1. corundum-type Ga$_2$O$_3$, $\mathrm{Al_{i}}$, charge state +3, free-carrier scattering neglected, defect concentration 1 × 10²⁰ cm⁻³: HSE06 (partly with r2SCAN force constants) + T-matrix and Boltzmann transport (remark: the same calculation in r2SCAN missed its lab check on dopants that give free carriers; the defect's scattering is probably a little low) average phonon-defect scattering rate at 1.5 THz due to force-constant changes only 13 ns⁻¹, average phonon-defect scattering rate at 2 THz due to force-constant changes only 46 ns⁻¹, average phonon-defect scattering rate at 3 THz due to force-constant changes only 290 ns⁻¹, average phonon-defect scattering rate at 4 THz due to force-constant changes only 180 ns⁻¹, average phonon-defect scattering rate at 6 THz due to force-constant changes only 160 ns⁻¹, average phonon-defect scattering rate at 8 THz due to force-constant changes only 230 ns⁻¹
2. rhombohedral ZnInGaO$_4$ [R3m, no. 160], $\mathrm{Mg_{In}}$, modeled as ordered, q = +1 defects at 1E20/cm³, no phonon scattering by electrons or holes: HSE06 (partly with r2SCAN force constants) + T-matrix and Boltzmann transport (remark: the same calculation in r2SCAN missed its lab check on dopants that give free carriers; the defect's scattering is probably a little low; the real, disordered material conducts heat much less well) average phonon-defect scattering rate at 0.5 THz due to force-constant changes only 0.045 ns⁻¹, average phonon-defect scattering rate at 1 THz due to force-constant changes only 0.79 ns⁻¹, average phonon-defect scattering rate at 2 THz due to force-constant changes only 14 ns⁻¹